Q: What does DFT (r2SCAN) give for the (10-11) facet of PdFeNi2O6 [R3, no. 146] (O-terminated, with Fe, O and O beneath)?
A: The vacuum work function is 6.5 eV.